Simulation summary

Mg impurity at the (111) Σ7 twist grain boundary in fcc Cu, 0.86 solute atoms per nm² by RPBE (remark: the same calculation in r2SCAN missed its lab check) → segregation energy from its most stable site in bulk Cu (negative if bound) (most stable site) -0.17 eV
S diffusion along the coincidence interface of Cu(001) with TiN(001), matched at 13:9 surface cells, rotated by 33.7°, TiN strained by 1.5% and 1.5% by DFT-PBEsol (remark: the same calculation in r2SCAN missed its lab check; an idealized interface) → segregation energy from its most stable site in bulk Cu (negative if bound) -1.33 eV